wurtzite GaN (space group P63mc), interstitial Mo, charge +3, spin 3/2, about Cs symmetry, nucleus: Ga with 4 N at 1.93 to 2.00 Å, 3.68 Å from the atom with the most spin, mean of 2 alike
functional: DD-PBE0 on HSE06 geometries
nuclear quadrupole coupling constant (NQCC) of gallium-69: 15.5 MHz
atomic spin population (Voronoi partitioning): 0.009 electrons